Computed values

When Ga4InP4Sb [Cm] is calculated with r2SCAN, the hole conductivity effective mass (directional harmonic mean) is 0.192 mₑ.

We ran rev-vdW-DF2 on Br2Pb [R-3m] (remark: doubtful) and found that its hole conductivity effective mass (directional harmonic mean) is 0.928 mₑ.

We ran PBEsol on BeMgO2 [I-42d] and found that its hole conductivity effective mass (directional harmonic mean) is 1.047 mₑ.

We ran HISS on C4H6N4O3Se2 [P-1] (biaxially strained by -0.8% in the (100) plane) (remark: doubtful) and found that its hole conductivity effective mass (directional harmonic mean) is 5.326 mₑ.